Computed values

cuprous oxide in Pn-3m, cubic, nickel at the copper position
functional: DD-RSH-CAM
remark: this charge state isn't settled
distance from the Ni atom to its nearest neighbour, O (charge +1): 1.87 Å
displacement of the Ni atom from the lattice site (charge +1): 0.00 Å
distance from the Ni atom to its nearest neighbour, O (charge 0): 1.88 Å
displacement of the Ni atom from the lattice site (charge 0): 0.00 Å